First-principles data

With DFT-r2SCAN, we obtain for Pt2Be (I4/mmm) a rigidity modulus of 85.7 GPa and an elastic modulus of 230 GPa.